Calculated properties

Formula, Case, Theory, Remark, Oxygen-hydrogen distance in the activated complex (bond being broken) [Å], Magnitude of the TS imaginary frequency with the slab atoms held fixed [cm-1], net adsorbate charge at the transition state from Bader analysis [e], E_ZPE(TS) − E_ZPE(IS) [eV]
CH₃CH₂OH* decomposition to CH₃CH₂O* and H* on the (111) face of iridium carrying 3.1 acetylacetonate groups per square nanometer, "1.61 nm² cell, acac: acetylacetonate", rev-vdW-DF2, the layer has a lower arrangement that the search missed; the layer rearranges into a lower form than its reference; the search may have missed a lower arrangement of the layer, 1.37, 1091, -0.24, -0.23